DFT results

1. CH3C(O)NCH(a) → CH3C(O)NC(a) + H(a) on the Ru(0001) facet: RPBE//rev-vdW-DF2 activation barrier from the adsorbed reactant 0.38 eV
2. dissociation of adsorbed MoO(acac) into adsorbed MoO and adsorbed acetylacetonate on the (110) surface of Mo, acac: acetylacetonate: r2SCAN+rVV10//rev-vdW-DF2 (remark: the same calculation in rev-vdW-DF2 missed its lab check; the barrier may be far too high, as the path may not begin at the reactant's lowest pose) activation barrier from the adsorbed reactant 1.04 eV
3. Ir(CH2CHCH2)3(a) → Ir(CH2CHCH2)2(CH2CCH2)(a) + H(a) on the Ir(211) facet: RPBE//rev-vdW-DF2 activation barrier from the adsorbed reactant 1.47 eV, energy of the transition state relative to the gas-phase reactant -1.39 eV
4. the reaction CHC(C)O* → CCO* + CH* on Cu(111): r2SCAN+rVV10//rev-vdW-DF2 (remark: the same calculation in rev-vdW-DF2 missed its lab check; a lower path, on which other bonds change too, may exist) activation barrier from the adsorbed reactant 0.66 eV
5. surface decomposition of MoO2I* to MoOI* + O* on the Si termination of Mo3Si(110): RPBE//rev-vdW-DF2 activation barrier from the adsorbed reactant 0.95 eV
6. SiBr2CH3* dissociation into CH3* + SiBr2* on the silicon-terminated (210) surface of TiSi (b < c < a setting): r2SCAN+rVV10//rev-vdW-DF2 (remark: the same calculation in rev-vdW-DF2 missed its lab check) activation barrier from the adsorbed reactant 1.52 eV
7. the reaction CH3C(CH2)OH* → CH3C(CH)OH* + H* on Al/Co-terminated CoAl(110): optB88-vdW//rev-vdW-DF2 (remark: the same calculation in rev-vdW-DF2 missed its lab check) activation barrier from the adsorbed reactant 0.26 eV, energy of the transition state relative to the gas-phase reactant -1.18 eV
8. dissociation of adsorbed HCO into CH* and O* on Al-terminated θ-CuAl2(001): r2SCAN+rVV10//rev-vdW-DF2 (remark: the same calculation in rev-vdW-DF2 missed its lab check) activation barrier from the adsorbed reactant 0.72 eV